Computed values

| Crystal | Space group | System | Method | Remark | E_surf [J m⁻²] |
|---|---|---|---|---|---|
| Sc5Ag4In | P4/mmm | (110) surface, 7.2 Å film | DFT-r2SCAN | - | 1.2 |
| GeSiC | I41md | (110) surface, 5.9 Å film | PET-MAD-S 1.6 (machine-learned potential) | - | 1.9 |
| TaRuAu (110) surface | #107 | 11.7 Å film | MACE-MPA-0 (machine-learned potential) | - | 1.7 |
| Ba2SrGe6 | Immm | (100) surface, 9.3 Å film | DFT-r2SCAN | - | 0.7 |
| NaLi4NBr2 (11-20) surface | #166 | 7.6 Å film | DFT-HSE06 | - | 0.3 |
| SrAl2H2 (11-20) surface | #164 | 9.0 Å film | DFT-PBEsol | - | 1.2 |
| Ti2SnN (11-20) surface | #160 | 9.2 Å film | HSE12s | doubtful: it includes the strain energy of another functional's geometry | 1.4 |
| Ti6CuTe2 (10-10) surface | #189 | 12.2 Å film | HISS | doubtful: it includes the strain energy of another functional's geometry | 1.6 |
| V3Ru2 (110) surface | #123 | 8.4 Å film | DFT-HSE06 | doubtful: it includes the strain energy of another functional's geometry | 2.8 |
| UMn4P2 (100) surface | #136 | 3.5 Å film | PET-OMat-S (machine-learned potential) | - | 2.3 |
| AgAuPdSn (110) surface | #216 | 9.2 Å film | DFT-r2SCAN | doubtful: the cells may differ in a second way, such as a distortion that only some of them made, so their differences needn't come from the stated change | 0.7 |
| B19 MoRh | Pmma | (001) surface, 4.8 Å film | DFT-r2SCAN | - | 2.4 |
| Mo2GaC (11-20) surface | #160 | 4.5 Å film | DFT-r2SCAN | - | 2.3 |
| Zr3TaSi2 (110) surface | #42 | 4.5 Å film | DFT-PBEsol | - | 2.2 |
| Co3Ni2 | R-3m | (10-11) surface, 6.3 Å film | MACE-MPA-0 (machine-learned potential) | - | 2.7 |
| Ag8Cu (0001) surface | #162 | 20.8 Å film | HSE03 | doubtful: it includes the strain energy of another functional's geometry | 0.8 |
| FeCoPt4Ni4 | P4mm | (110) surface, 3.8 Å film | PET-OMat-S (machine-learned potential) | - | 2.1 |
| Mg2PdAl (0001) surface | #194 | 8.6 Å film | DFT-HSE06 | doubtful: it includes the strain energy of another functional's geometry | 0.9 |
| HfTi2Al4 | I4/mmm | (101) surface, 12.4 Å film | DFT-HSE06 | doubtful: it includes the strain energy of another functional's geometry | 1.9 |
| Hg3SeTe2 (010) surface | #44 | 20.3 Å film | DFT-r2SCAN | - | 0.1 |
| α-Ga2O3 (11-20) surface | #167 | 7.5 Å film | r2SCAN+rVV10 | - | 1.9 |
| MnAu2Ag (100) surface | #119 | 8.0 Å film | SevenNet-l3i5 (machine-learned potential) | - | 0.9 |
| YCu4As2 | P42/mnm | (001) surface, 9.7 Å film | DFT-PBEsol | - | 1.2 |
| zincblende AlAs (110) surface | #216 | 16.1 Å film | PET-OMAD-S (machine-learned potential) | - | 0.8 |